First-principles data

Formula, Symmetry, Case, Theory, Remark, Result
gas-phase oxidative addition Ir(EtCp) + SiH2Cl2 → Ir(SiH2Cl)(EtCp)Cl, -, -, ωB97X-D3(BJ), -, Hirshfeld charge of Ir in the first reactant 0.04 e; length of the reacting Si–Cl bond in the second reactant 2.04 Å; Mayer bond order of the reacting Si-Cl bond in the second reactant 1.18; Hirshfeld partial charge on the Si atom of the second reactant 0.35 e
reaction MoCl(CO)(g) + e⁻ → Mo(CO)(g) + Cl⁻(g), -, -, CCSD(T)//ωB97X-D3(BJ), not checked against measurements, thermochemical reaction threshold ΔE(0 K) 1.30 eV
"O-terminated fcc Cu(111) (ordered 1×1 adlayer, θ = 1 ML)", -, primitive surface unit cell, PBEsol + Boltzmann transport, the same calculation in r2SCAN missed its lab check; the layer's order was imposed; the layer has no moiré or disorder to scatter from, "1 − p, with p the Fuchs specularity parameter (0 for specular reflection) 0.199; resistivity increase due to surface scattering times film thickness, per surface, for thick films 2.30 μΩ cm nm"
the gas-phase reaction Ru(EtCp)(dmpd) → Ru(dmpd) + EtCp, -, "dmpd: 2,4-dimethylpentadienyl", PBE0-D3(BJ), -, "shortest Ru-C separation between the reactant's central atom and its leaving ligand 2.184 Å; d_max(Ru-C) to the leaving ligand in the reactant 2.214 Å; total Mayer-Wiberg bond order to the leaving ligand 1.52; net Bader charge on the leaving group in the reactant -0.28 e; bond snapping energy (electronic, unrelaxed fragments) 569 kJ/mol"
ZnInGaO4, R3m, "Pt on Zn's site, ordered model, charge +2, 2 unpaired electrons", HSE06, its small supercell probably lowers the symmetry, Pt self-force constant along the softest principal axis 17.0 eV/Å²; Pt self-force constant in the principal direction of intermediate stiffness 19.6 eV/Å²; on-site spring constant k_max of platinum in the direction of greatest stiffness 35.2 eV/Å²
"hydroxylated low-cristobalite SiO2(101) with 4.9 non-geminal silanols per nm², after 0.6 HF per nm² have adsorbed", -, "periodic surface cell, 1.63 nm² in area", r²SCAN+rVV10, -, "Q_Bader (mean, before modification) of surface Si that ends up bonded to 1 added F 3.35 e; average Bader charge on surface Si atoms with 1 added F, after surface modification 3.37 e; mean Si–O back-bond length before modification, for back bonds that stay intact, surface Si bonded to 1 of the added F 1.617 Å; average length of the unbroken Si–O back bonds after surface modification, for surface Si atoms with 1 added F attached 1.604 Å"
bare In0.5Ga0.5As(110), -, surface As atom (bonded to 2 Ga and In; 0.2 Å below the surface's top heavy atom; one of 3 alike), HSE06 ΔSCF on r²SCAN+rVV10 geometries, "its lab check passed, but had no case like this; the alloy is an ordered stand-in; its calibration, in a metal, may not carry over", As 3d5/2 XPS binding energy on the vacuum scale with single-line experimental calibration 45.33 eV
a-In–Ga–Zn–O with cation ratio In:Ga:Zn = 1:1:2, -, "O atom (neighbours Ga at 1.92 Å (which has 6 O), In at 2.01 Å (5 O), In at 2.28 Å (6 O); 2.87 Å from the defect) at an O vacancy holding one H (charge +1; as H on metal; the missing O was bonded to 1 In, 1 Ga and 2 Zn; nearest metals Zn at 1.9 Å, Zn at 1.9 Å, In at 2.3 Å, Ga at 2.9 Å and Ga at 3.6 Å)", r2SCAN, such values missed their lab check; a learned potential made the glass, ¹⁷O quadrupolar coupling constant C_Q -5.06 MHz; electric field gradient asymmetry parameter 0.85
a free-standing (111) film of 5 cation layers cut from non-polar orthorhombic (Pbcn) Hf0.5Zr0.5O2, -, "indexed on a 4.9 × 5.7 × 5.2 Å cell, Hf and Zr in alternate planes, with 4 H2O taken up on each face per 48 Å² cell", r²SCAN+rVV10, not checked against measurements; some molecules are loosely bound and turn easily; sensitive to the arrangement of H, bulk-referenced out-of-plane strain between cation planes 1 and 2 (labeled from the higher-vacuum-level side) 0.1 %; bulk-referenced out-of-plane strain between cation planes 2 and 3 (labeled from the higher-vacuum-level side) 0.1 %; bulk-referenced out-of-plane strain between cation planes 3 and 4 (labeled from the higher-vacuum-level side) 0.0 %; bulk-referenced out-of-plane strain between cation planes 4 and 5 (labeled from the higher-vacuum-level side) 0.0 %
gaseous (cyclopentadienyl)tris(dimethylamido)titanium (TiCp(NMe2)3), -, "Ti atom (bonded to 3 N and 5 C), isolated gas-phase molecule", r²SCAN ΔSCF on r²SCAN+rVV10 geometries, less sure for a transition metal in a compound, "Ti 2p3/2 core-level shift with respect to Ti bound to 4 Cl atoms in gaseous TiCl4 -4.24 eV; Ti 2p3/2 CLS in the initial-state approximation, relative to Ti bonded to 4 Cl in an isolated TiCl4 molecule -3.49 eV; final-state component ΔE_final of the Ti 2p3/2 shift from Ti bonded to 4 Cl in TiCl4 gas -0.75 eV"
gaseous Zn2(C6H14NO)2(Et)2 in the saturated vapor over solid Zn2(C6H14NO)2(Et)2 (C6H14NO has SMILES CC([O-])CCN(C)C), -, "molecular solid crystallizing in P-1, primitive cell containing 2 formula units", PBE0-D4//rev-vdW-DF2, "the same calculation in rev-vdW-DF2 missed its lab check on differences between like compounds; melting and decomposition are ignored; this method overstates metal-organics' vapor pressures, on average over tenfold; the volume may be wrong, to judge by measurements", mole fraction at the temperature giving a vapor pressure of 1 Torr 1
diamond cubic Si, "Fd-3m, no. 227", "As interstitial, total magnetic moment 0 μB for q = +3 and 1 μB for q = +2", r2SCAN, the same atoms are lower as another defect; it has rearranged away from the named sites; one charge is never the lowest (negative U); from an extrapolated curve; such values missed their lab check, "ΔE_rel at q = +3, initial geometry q = +2 0.97 eV"
amorphous In-Ga-Zn oxide (In:Ga:Zn = 4:2:3), -, "O atom (bonded to 2 In and 1 Ga; 1.66 Å from the defect) at interstitial H (charge +1; as a hydroxyl; nearest metals Ga at 2.4 Å, In at 2.7 Å, Ga at 2.8 Å, In at 2.8 Å and In at 2.8 Å)", HSE06 on r²SCAN geometries, "such values missed their lab check; a learned potential made the glass; the sign means little, as η is near 1", ¹⁷O quadrupolar coupling constant C_Q 2.58 MHz
CCCC(ads) → 2 C2(ads) on Ir(111), -, -, RPBE//rev-vdW-DF2, -, activation barrier relative to the adsorbed reactant 1.34 eV
COOH* dissociation to CO* + OH* on Si-terminated TiSi2 (C54) (111), -, -, rev-vdW-DF2, this method missed its lab check, activation barrier relative to the adsorbed reactant 0.66 eV
beta-Si3N4, "P63/m, no. 176", "vacant N site, nitrogen site having 3 silicon neighbours, mean distance 1.74 Å, excess of spin-up over spin-down worth 1 μB at charge -2 and 0 μB at charge -3", HISS, a lower electronic state was found; such values missed their lab check, full width at half maximum of the emission band at 0 K for hole capture at charge -3 0.66 eV